DFT results

Task: estimate the GGA-PBE result for Ag2HN (R3m, No. 160).
Answer: average DOS within approximately ±0.2 eV of the Fermi level 0.198 states/eV per atom and Fermi-surface average of v_F 2.056 10⁵ m/s

Q: What does TPSS give for Si4CSn3 (Pm, No. 6) (remark: doubtful: it includes the strain energy of another functional's geometry)?
A: The formation energy from the elements is 0.31 eV/atom.

Task: estimate the LDA result for BaPbFeBiO6 (F-43m, No. 216) (spins ferromagnetic) (remark: doubtful).
Answer: average DOS within approximately ±0.4 eV of the Fermi level 0.171 states/eV per atom and spin polarization near E_F -59.70 %

Q: What does PBE+D3(BJ) give for MgCd2HgS4 (P1) (P1 order with 67% unlike pairs) (remark: doubtful: it includes the strain energy of another functional's geometry)?
A: The energy relative to the ordered Cm structure is -1.088 meV per atom.

Q: What does MS2 give for InLiO (P4/mmm, No. 123) (at 2.5 GPa)?
A: The average DOS within approximately ±0.2 eV of the Fermi level is 0.145 states/eV per atom.

Q: What does GGA-PBEsol give for CuCo2Ni (P3m1)?
A: The net magnetic moment μ is 0.97 μB/atom.

Task: estimate the WC result for Cu3Au5 (I4/mmm, No. 139).
Answer: average DOS within approximately ±0.2 eV of the Fermi level 0.287 states/eV per atom

Q: What does PBE+U give for BaVO3 (P1, No. 1)?
A: The cell volume per atom is 13.6 Å³ per atom.

Q: What does GGA-PBE give for InGaNAs (Pmm2)?
A: The crystal density is 5.842 g/cm^3, the ⟨d_NN⟩ is 2.207 Å, the length of lattice vector a is 3.582 Å, the lattice constant b is 3.901 Å, the lattice constant c is 5.562 Å and the mean distance d_avg of the 4 nearest atoms from the N site is 2.160 Å.

Q: What does PBE+U give for NaGd4MnO8 (Cmmm, No. 65)?
A: The cell volume per atom is 13.1 Å³ per atom.

Q: What does LAK give for Ca4PdO6 (R-3c, No. 167) (-3.6% biaxial strain in the (0001) plane)?
A: The electron band mass is 1.71 mₑ.

Task: estimate the GGA-PBE result for HfZrS3O (Amm2, No. 38).
Answer: cell volume per atom 19.8 Å³ per atom

Q: What does GGA-PBEsol give for NbCuCoAg (Pmmm, No. 47)?
A: The formation energy from the elements is 0.21 eV/atom.

Q: What does GGA-PBEsol give for Pb5Se2Te3 (C2/m, No. 12)?
A: The cell volume per atom is 31.4 Å³ per atom.

Task: estimate the GGA-PBEsol result for NaBaCePO6 (F-43m, No. 216).
Answer: formation energy from the elements -2.58 eV/atom

Q: What does PBE0 give for Mg2SnSiAs4 (I-4, No. 82)?
A: The calculated lowest direct bandgap is 2.508 eV.